DFT results

Crystal, Symmetry, System, Theory, Remark, Result
BaCaGeS4, P21/m, "-3% uniaxial strain along [100], other dimensions held", GW (G₀W₀@r²SCAN), -, calculated minimum direct band gap 4.452 eV
trigonal Cs6OSe2, P-3m1, at 1 GPa, RS-DDH, -, calculated band gap 3.47 eV
cubic barium hexafluorozirconate, Fm-3m, -2.25% biaxial (110) strain at constant perpendicular cell length, hybrid DFT (HSE06), -, photon energy at which the absorption coefficient reaches 10 μm⁻¹ 9.830 eV; reflectivity at 589 nm 2.207 %; real refractive index (589 nm) 1.349; extinction coefficient at 589 nm 0.000; real refractive index (193 nm) 1.421; extinction coefficient at 193 nm 0.000
tetragonal NbAu, P4/mmm, -, DFT (LDA), -, density of electronic states g(E) within roughly 0.2 eV on either side of the Fermi level 0.861 states/eV per atom; mean carrier speed at the Fermi energy 5.435 10⁵ m/s
orthorhombic Bi2TeO6, Aea2, +1.5% equibiaxial strain in (001), DFT (PBEsol), -, CBM effective mass 0.46 m₀
KNbO3, Amm2, +1.5% shear strain between [001] and [100], mBJ, "doubtful: the cells may differ in a second way, such as a distortion that only some of them made, so their differences needn't come from the stated change", calculated minimum direct band gap 3.943 eV
monoclinic Cr3WTi2C6, C2/m, -, DFT (PBEsol), -, volume per atom 9.1 Å³/atom
AuNbN2, R-3m, -, PET-OMAD-S (machine-learned potential), -, Hill shear modulus 55.96 GPa; isotropic Young's modulus in the Voigt–Reuss–Hill (VRH) scheme 153.9 GPa; single-crystal elastic constant C11 293.4 GPa; single-crystal elastic constant C12 110.0 GPa; single-crystal elastic constant C13 154.4 GPa; single-crystal elastic constant C33 499.0 GPa
Mo3Ga2, P4/mbm, -, DFT (r2SCAN), -, density of electronic states g(E) within roughly 0.2 eV on either side of the Fermi level 0.681 states/eV per atom
trigonal Pb3ZnS2Te2, P3m1, -, DFT (PBEsol), -, mass per unit volume 6.064 g cm⁻³; average nearest-neighbor distance 2.717 angstrom; unit-cell edge length a 4.341 angstrom; lattice constant c 16.89 angstrom; ⟨d⟩ from the Pb site to its 4 NNs 2.945 angstrom
triclinic C10H6S2, P-1, at 2 GPa, r²SCAN+D3(BJ), -, lowest zone-center optical phonon frequency (negative if imaginary) 50.10 cm⁻¹
CaS2C2O6H6, R-3, on the lattice of CaS2C2O6F6, PBEsol+D3(BJ), -, CBM effective mass 0.86 m₀
Na6PNbS8, P-4m2, -, DFT (r2SCAN), doubtful, CBM effective mass 3.49 m₀
GdKSe2, R-3m, on the lattice of GdTlSe2, hybrid DFT (HSE06), -, magnetic moment 1.75 μ_B/atom
tetragonal ordered BeS0.5Se0.5, I-42d, -, hybrid DFT (HSE06), doubtful, CBM effective mass 0.34 m₀
monoclinic TiWNiAl5, P2, -, DFT (LDA), doubtful: it includes the strain energy of another functional's geometry, ΔH_f -0.27 eV/atom
rhombohedral Y3TiCo8, R3m, at 5 GPa, OFR2, doubtful, spin polarisation near the Fermi level -40.37 %; largest atomic spin magnetic moment 1.164 Bohr magnetons
orthorhombic TaMo3, Immm, -1% uniaxial strain parallel to [001], DFT (r2SCAN), -, volume per atom 16.1 Å³/atom
tetragonal MgAg5P, P4/mmm, -, DFT (PBEsol), -, ΔH_f -0.02 eV/atom
tetragonal PtNi3Ge2, P4mm, -, SCAN, -, density of electronic states g(E) within roughly 0.2 eV on either side of the Fermi level 0.232 states/eV per atom
trigonal Nb4W2Mo3, P-3m1, -0.5% equibiaxial strain in (0001), DFT (r2SCAN), -, strain along the (0001) plane normal 0.577 %
hexagonal CeMn3B2, P6/mmm, -, PBEsol+SOC, -, density of electronic states g(E) within roughly 0.2 eV on either side of the Fermi level 1.069 states/eV per atom; largest atomic spin magnetic moment 1.444 Bohr magnetons; largest orbital moment magnitude on any atom 0.034 Bohr magnetons
Mg2AgAu3Zn10, Cm, -, PET-OMat-S (machine-learned potential), -, ΔH_f -0.18 eV/atom
orthorhombic CrMnSb2O8, Cmmm, -, DFT (r2SCAN), -, magnetic moment 0.58 μ_B/atom